First-principles data

crystal; space group; case; functional; remark; result
4H polytype SiC(11-20), adsorbed O coverage 0.9 nm⁻² on the initially clean surface; -; reaction H2O(g) → O(surface) + H2(g), periodic surface cell, 1.07 nm² in area; HSE06//r2SCAN+rVV10; "r2SCAN+rVV10 missed its lab check on metals; a rebuilt layer, which a real surface needn't reach; this coverage is unstable against its neighbours, or a lower structure was missed"; mean energy change of the reaction on going from zero to this coverage 0.02 eV
amorphous Ga-Zn-O with Ga:Zn = 1:1; -; "O atom (bonded to 2 Ga and 1 Zn; 2.85 Å from the defect) at an O vacancy holding two H (charge 0; as two H on metals; the missing O was bonded to 2 Ga and 1 Zn; nearest metals Ga at 1.8 Å, Zn at 2.0 Å, Zn at 3.0 Å, Zn at 3.1 Å and Ga at 3.2 Å)"; r²SCAN; "such values missed their lab check; a learned potential made the glass; includes a lasting rearrangement of the glass"; "¹⁷O quadrupole coupling C_Q (eQV_zz/h) 4.47 MHz; quadrupolar asymmetry parameter ηQ 0.29"
α-cristobalite SiO2(101) with 4.9 single silanols per nm²; -; "O atom (in C2H6ClO3Si; bonded to O and Si) of the adsorbed product of the step O-SiMe2Cl* + O3 → O-SiMeCl(OOOMe)* (earlier: SiMe2Cl2 binds at O-H and loses Cl as HCl), coverage 0.61 per nm²"; r2SCAN+rVV10; the product may have lower forms; "internuclear distance of the oxygen-oxygen bond 1.46 Å; interatomic distance between bonded O and Si atoms 1.68 Å; vertical distance above the highest heavy atom of the adsorbate-free surface 2.3 Å"
In-Ga-Zn oxide (amorphous, 2:1:3 metal atomic ratio); -; O atom (neighbours Ga at 1.78 Å (which has 4 O), Zn at 1.88 Å (4 O), Zn at 1.97 Å (4 O)), pristine, quenched model 7, 1 eV broadening, energies calibrated against the measured ZnO peak; r2SCAN with a full core hole; "such values missed their lab check; a learned potential made the glass"; "O K-edge onset energy (σ = 0.25 Mb) 532.12 eV; centre of gravity of the oxygen K-edge X-ray absorption spectrum over 528–548 eV 538.85 eV; location of the 1st of 2 maxima in the O K-edge absorption cross-section 534.7 eV; energy of the 2nd of 2 maxima in the oxygen K-edge X-ray absorption spectrum 538.3 eV"
sapphire (Al2O3); -; La-La pair (La_{Al}–La_{Al}), charge -1, spin 1/2, about C1 symmetry, nucleus: Al with 6 O at 1.79 to 2.08 Å, 2.98 Å from the atom with the most spin; HSE06; -; "aluminum-27 nuclear quadrupole coupling eQV_zz/h 6.03 MHz; electric field gradient asymmetry parameter 0.79; Voronoi spin population of the atom 0.038 electrons; s-projected spin magnetization within the atom's PAW sphere 0.002 electrons; PAW-sphere p spin population of the atom 0.005 electrons; d-projected spin magnetization within the atom's PAW sphere 0.005 electrons"
wz-AlN:Y (16.7 at.% of cations) with Y in unbroken [0001] columns; -; Al40Y8N48 cell at zero stress, uniform ferroelectric switching through the h-BN-like structure; r2SCAN+rVV10; "this method missed its lab check; real films switch at far lower fields"; "intrinsic coercive field from the maximum slope of the switching path, forward 33.2 MV/cm; ideal coercive field from the steepest point of the switching energy profile, backward 33.2 MV/cm"
cubic GaAs; #216; substitutional Ti on the Ga site at the Ga-core 90° Shockley partial, Burgers vector 1/6⟨112⟩, line along ⟨110⟩, glide plane (111), core structure: glide set, with the double-period reconstruction, one defect per 16.0 Å of line; r²SCAN; this method missed its lab check in Si; "segregation energy to the dislocation with EF at VBM + 0.21 eV, sign chosen so that positive means attraction 0.61 eV; segregation energy to the dislocation with EF at VBM + 0.82 eV, sign chosen so that positive means attraction 0.48 eV"
Cu; Fm-3m; adsorbed atomic B on the (111) surface, unreconstructed, with the B step (close-packed, with a triangular microfacet), on the vicinal (332) surface with terraces 11.7 Å wide, one B per 7.6 Å of step, with B in the terrace's middle, bonded to 4 Cu of the terrace; PBEsol; converged only to about 0.04 eV; change in work function (Φ − Φ_clean) 0.10 eV
monoclinic Ga2O3; -; S-In pair (S_{O}–In_{Ga}), charge +1, spin 1/2, on the O site with 3 Ga at a mean 1.91 Å and the Ga site with 6 O at a mean 2.00 Å, about C1 symmetry, nucleus: S with 2 Ga at 2.23 to 2.34 Å, 1 O at 2.39 Å and 1 In at 2.53 Å, part of the defect and with the most spin; DD-PBE0 on HSE06 geometries; "this charge is never the stable one; the isotropic part lacks core polarization"; "A_iso(³³S) 108 MHz; anisotropic ³³S hyperfine parameter b (A∥ = a + 2b) 48.2 MHz"
dissociation of adsorbed (CH3)2NNH2 to adsorbed N(CH3)2 and NH2 on the Ru(0001) surface with CO preadsorbed at a coverage of 9.8 nm⁻²; -; slab area 1.02 × 10⁻¹⁴ cm² per cell; harmonic transition-state theory on rev-vdW-DF2; "this method missed its lab check on clean surfaces' barriers; the layer rearranges into a higher form than its reference, and a lower one may exist; may be too fast, as any rise to the separated fragments isn't counted"; "log10 of the forward rate constant in s⁻¹ at 200 °C 2.8; log10 of the forward rate constant in s⁻¹ at 300 °C 4.6; log10 of the forward rate constant in s⁻¹ at 400 °C 6.0"
amorphous Si2N2O terminated with 1.7 NH2, 3.4 OH and 3.4 NH per nm²; -; C atom (bonded to 3 H and C) of intact adsorbed MeCHO, coverage 0.85 × 10¹⁴ cm⁻²; HSE06 ΔSCF on r2SCAN+rVV10 geometries; "not checked against measurements; one small patch, and a learned potential made the glass; the surface is metastable, as it has a lower form; at best metastable, as a reacted form is lower"; core-level C 1s binding-energy shift (relative to C bonded to 3 H and C in gaseous MeCHO) -1.28 eV
[Zn(C2H3O2)3(H2O)3]⁻ dissolved in water; -; "octahedral, singlet, ligand bound by 3 carboxyl O; ligand, in any protonation state: acetate"; B3LYP-D4/C-PCM with no outer waters; -; harmonic wavenumber of the highest-frequency mode 3801 cm⁻¹
tetragonal WSi2; #139; freestanding 1.14 nm thick membrane with (110) surface orientation, made, 5 atomic layers thick, top surface covered by an ordered chlorine overlayer at 5.6 atoms nm⁻², T = 300 K, current ∥ [1-1-1]; PBEsol on rescaled r2SCAN geometries; not checked against measurements; "Sharvin conductance per unit width 7.30 G₀/nm; ballistic conductance per unit area 0.498 ×10¹⁵ S/m²; ballistic G/A as a fraction of the bulk value 2.97; conductivity normalised by its bulk value at the same constant τ 1.40; fraction of the adsorbate-free film's ballistic conductance along the same lattice direction 1.11"
a-InGaZnO4; -; "O atom (bonded to 2 In and 2 Ga; to 2 Ga and 1 Zn without the defect; 1.70 Å from the defect) at an O vacancy with one H 4.1 Å away (charge -1; as H on metal; the missing O was bonded to 2 Ga and 1 Zn; the metals nearest to the vacant site are In at 2.0 Å, In at 2.1 Å, In at 2.4 Å, Ga at 2.8 Å and Ga at 3.5 Å)"; LAK on r2SCAN geometries; "such values missed their lab check; a learned potential made the glass; it may ionize in a larger cell; metals trap two of the electrons, and in HSE06 such forms are almost never as stable as charge +1"; ¹⁷O quadrupole coupling C_Q (eQV_zz/h) 1.92 MHz
amorphous Ga-Zn oxide (Ga:Zn = 5:1); -; "O atom (bonded to 2 Ga and 1 Zn; 1.92 Å from the defect) at interstitial H (charge +1; as a hydroxyl; nearest metals Ga at 2.4 Å, Ga at 2.4 Å, Ga at 2.8 Å, Zn at 2.9 Å and Ga at 3.0 Å)"; LAK on r2SCAN geometries; "such values missed their lab check; a learned potential made the glass"; ¹⁷O quadrupole coupling C_Q (eQV_zz/h) 4.54 MHz
cubic NiSi2; #225; Al hopping between interstitial positions; PBEsol on r2SCAN geometries; not checked against measurements; "barrier to long-range 3D migration 1.36 eV; solution energy at the highest saddle point, relative to bulk Al 4.53 eV"